DFT results

With r²SCAN, we obtain for a neutral Ne interstitial in Ca2IrPt3Al4 (space group P-4m2) (30-atom cell) a mean density of states in a window of roughly ±0.4 eV centred on EF of 0.377 states/eV per atom.